Simulation summary

Crystal, Space group, Functional, Remark, net magnetization [μB per atom]
lead tin oxide PbSn9O20, "P2/c, no. 13", r2SCAN+rVV10, -, 0.00
Ag9GaRu10Sc10Zr5, "I4, no. 79", DFT-PBEsol, -, 0.00
As2H4O8Zn, "I-42d, no. 122", DFT-r2SCAN, -, 0.00
B2SSe, "P2/m, no. 10", DFT-HSE06, -, 0.00
CsHf2Te3Se, R-3m, r2SCAN+rVV10, -, 0.00
intermetallic Pt5Au4, "I4/mmm, no. 139", DFT-r2SCAN, -, 0.00
intermetallic Dy5Lu3Mg2Ir2, "F-43m, no. 216", DFT-r2SCAN, 4f moments left out, 0.00
B9Mg2N9Na4S6Se10Sn6, "P-6m2, no. 187", r2SCAN+rVV10, -, 0.00
potassium manganese selenide KMnSe2, "I-42d, no. 122", DFT-r2SCAN, the magnetic order is undecided, 1.00
Ga3O20Sb3Sn4, "Cmm2, no. 35", DFT (LDA), -, 0.00
LiMn2Si, F-43m, DFT-r2SCAN, -, 0.25
bismuth aluminum oxide BiAlO4, "P2/c, no. 13", DFT-r2SCAN, -, 0.00
Cu2CdGeO4, I-42m, DFT-PBEsol, -, 0.00
AsSBr, P21/c, HSE06+D3, -, 0.00
Ge6In14NiS28, "P-1, no. 2", r2SCANh, the magnetic order is undecided, 0.04
potassium lanthanum telluride KLa4Te5, "R-3m, no. 166", r2SCAN+rVV10, -, 0.00